## CaCoF$_4$ in I4$_1$/a, (001)-oriented surface, 8.2 Å film
HSE06 results
ionization potential (IP): 7.5 eV

## LaYBi2 in R-3m, (11-20) surface, 9.1 Å film
HSE06 results
ionization potential (IP): 3.7 eV

## Cs$_2$KIrF$_6$ in Fm-3m, (110)-oriented surface, 9.6 Å film
HISS results
ionization potential (IP): 5.9 eV

## LaNiO$_3$ in R-3c, (11-20)-oriented surface, 5.4 Å film
HSEsol results
remark: doubtful: this k-mesh is coarse for a metal
ionization potential (IP): 6.8 eV